{"compound": "Tl₂ICl", "space_group": "P4/mmm", "method": "a fit to the RPA's screening (on r²SCAN's bands)", "screening parameter μ [Å⁻¹]": 1.19}